{"compound": "3C-SiC", "space_group": "F-43m", "system": "Na on C's site, charge +2, 1 unpaired electron, Na relaxed off the site, no free-carrier scattering, 1e20 defects/cm³", "method": "PBEsol (partly with r2SCAN force constants) + T-matrix and Boltzmann transport", "remark": "the same calculation in r2SCAN missed its lab check on dopants that give free carriers; the defect's scattering is probably a little low; leaves out scattering by the defect's spin or reorientation; from a small supercell, whose images affect the defect strongly; rough, as an atom is too loosely held to be harmonic", "average defect scattering rate of 2 THz phonons from the force-constant difference alone [ns⁻¹]": 0.91, "average defect scattering rate of 3 THz phonons from the force-constant difference alone [ns⁻¹]": 8.2, "average defect scattering rate of 4 THz phonons from the force-constant difference alone [ns⁻¹]": 190, "average defect scattering rate of 6 THz phonons from the force-constant difference alone [ns⁻¹]": 140, "average defect scattering rate of 8 THz phonons from the force-constant difference alone [ns⁻¹]": 150, "average defect scattering rate of 12 THz phonons from the force-constant difference alone [ns⁻¹]": 150}
{"compound": "amorphous phase of CaMgSi2O6", "system": "reaction Si-O + NH3 → Si-NH2 + H-O of one molecule with one Si-O bond, reaction at Si in 4-fold O coordination, cleaving a representative 1.68 Å bond to O that is linked to 2 Si and 1 Mg at 96° and 126° to the cleaved bond", "method": "rev-vdW-DF2 on r2SCAN+rVV10 geometries", "remark": "barely checked against measurements; a learned potential made the glass; other bonds change too; probably about 0.2 eV too low, to judge by coupled cluster on molecules; the search is unsure in glasses with a metal; includes the molecule's move from another atom, where it may react more easily", "reaction barrier measured from the molecule's most stable state beside the bond [eV]": 0.84}
{"compound": "reaction of the HF2⁻ anion with Si(OH)3–OSi(OSiH3)3 (model compound for SiO2) that cleaves the Si–O linkage in water", "system": "3 extra explicit H2O, [etchant] = 1 M, associative pathway", "method": "PBE0-D3(BJ)/SMD//B3LYP-D4", "remark": "this method missed its lab check; the change with temperature is unreliable", "base-10 logarithm of the per-bond Eyring rate in s⁻¹ at 80 °C and an etchant concentration of 1 mol L⁻¹": 2.6}
{"compound": "the gas-phase protolysis WOF3I + HI → WOF2I2 + HF", "method": "transition-state theory with Eckart tunneling on CCSD(T)//ωB97X-D3(BJ)", "remark": "the same calculation in ωB97M-V missed its lab check on rates; its basis overbinds saddles with such heavy atoms, so the barrier is probably too low", "base-10 logarithm of the limiting high-pressure rate constant k_∞ in cm³ molecule⁻¹ s⁻¹ at 100 °C": -20.5, "base-10 logarithm of the limiting high-pressure rate constant k_∞ in cm³ molecule⁻¹ s⁻¹ at 200 °C": -19.2, "base-10 logarithm of the limiting high-pressure rate constant k_∞ in cm³ molecule⁻¹ s⁻¹ at 300 °C": -18.2, "base-10 logarithm of the limiting high-pressure rate constant k_∞ in cm³ molecule⁻¹ s⁻¹ at 400 °C": -17.6}
{"compound": "dissociation of adsorbed IrF6 into adsorbed IrF5 and F on Al/Ir-terminated IrAl(110) with 7.8 preadsorbed H atoms per nm²", "system": "in-plane cell area 1.02 nm²", "method": "r2SCAN+rVV10//rev-vdW-DF2", "remark": "the same calculation in rev-vdW-DF2 missed its lab check on clean surfaces' barriers; the layer rearranges into a higher form than its reference, and a lower one may exist; the clean surface's value is doubtful", "ΔE_a,app (covered − clean), with gas-phase reference states [eV]": -0.01}
{"compound": "bare C54-TiSi2(001)", "system": "Zr atom (bonded to 3 N and 5 C, and to Si of the surface) of intact adsorbed ZrCp(NMe2)3, coverage 0.64 per nm²", "method": "r2SCAN+rVV10", "remark": "the thin slab distorts; the surface is metastable, as it has a lower form; at best metastable, as a reacted form is lower", "smallest bond length d(Zr–N) [Å]": 2.32, "length of the longest zirconium–nitrogen bond [Å]": 2.35, "smallest bond length d(Zr–C) [Å]": 2.64, "length of the longest zirconium–carbon bond [Å]": 2.71, "length of the Zr-Si bond to the substrate [Å]": 2.78, "vertical distance above the highest heavy atom of the adsorbate-free surface [Å]": 2.7}
{"compound": "alpha-Al2O3", "space_group": "R-3c", "system": "Ca on Al's site next to Zn on Al's site, charge -1, spin 1/2, about C1 symmetry, nucleus: O with 4 Al at 1.85 to 1.98 Å, 2.58 Å from the atom with the most spin", "method": "HSE06", "smallest-magnitude principal value of the ¹⁷O hyperfine tensor [MHz]": 0.80, "intermediate-magnitude principal value of the ¹⁷O hyperfine tensor [MHz]": 0.84, "¹⁷O principal hyperfine coupling constant (largest in magnitude) [MHz]": -13.8, "core correction A_1c to the ¹⁷O Fermi-contact hyperfine coupling [MHz]": 3.85}
{"compound": "amorphous HfO2 with 6.7 F per nm²", "system": "C atom (bonded to O and 2 C, and to O of the surface) of intact adsorbed hexafluoroacetylacetone (enol), coverage 0.84 per nm²", "method": "r2SCAN ΔSCF on r2SCAN+rVV10 geometries", "remark": "not checked against measurements; one small patch, and a learned potential made the glass; the surface is metastable, as it has a lower form; a bond of the surface opens", "C 1s binding energy shift relative to C bonded to O and 2 C in gas-phase Hhfac (heavy-atom neighbors at 1.31, 1.36 and 1.52 Å) [eV]": -0.12, "initial-state part of the C 1s shift (relative to C bonded to O and 2 C in gaseous Hhfac, 1.31, 1.36 and 1.52 Å from its heavy neighbours) [eV]": 1.00, "final-state (screening) part of the C 1s shift (relative to C bonded to O and 2 C in gaseous Hhfac, 1.31, 1.36 and 1.52 Å from its heavy neighbours) [eV]": -1.12}
{"compound": "oxygen vacancy close to the interface between amorphous SiO2 and (-201) β-Ga2O3", "system": "3.0 Å into β-Ga2O3 from interface 2, site bonded to 4 Ga", "method": "HSE06", "remark": "one site in one model; one charge is only metastable; this method missed its lab check", "(0/-1) trap energy level above the β-Ga2O3 valence band (E_T − E_V) [eV]": 4.39, "transition level below conduction band of β-Ga2O3 (0/-1) [eV]": -0.20, "0/-1 trap level above the valence band edge of amorphous SiO2 [eV]": 4.77, "thermodynamic transition level (0/-1), energy below the conduction band minimum of amorphous SiO2 [eV]": 2.70}
{"compound": "(101) surface of α-cristobalite SiO2 with 4.9 Q³ silanols/nm²", "system": "band of the antisymmetric Si-C stretch of CH3 bonded to Si (mixed with the rock of CH3 bonded to Si; 2 modes per cell) at the reacting site before the step O-SiMe3* + AlCl3 → O-AlCl2* + SiMe3Cl (earlier: SiMe3(NMe2) binds at O-H and loses NMe2 as HNMe2), in-plane cell area of 1.6 nm²", "method": "PBEsol", "remark": "not checked against measurements; less sure, as it couples to atoms that were held", "IR intensity per cell with the field normal to the surface [km/mol]": 0.2}
{"compound": "the gas-phase ligand exchange MoOCl3 + SiH2Cl2 → MoH(O)Cl2 + SiHCl3", "method": "ωB97X-D3(BJ)", "ΔS of reaction at 1 bar and 298 K [J/(mol K)]": -6.1, "ZPE contribution to the enthalpy of reaction [kJ/mol]": -1.2}
{"compound": "TaB2", "space_group": "P6/mmm, #191", "system": "interstitial Ni (Ni_i) diffusion", "method": "RPBE on r2SCAN geometries", "remark": "not checked against measurements", "relative energy of the true interstitial configuration, referenced to the most stable configuration with the atom on a host site [eV]": 2.82}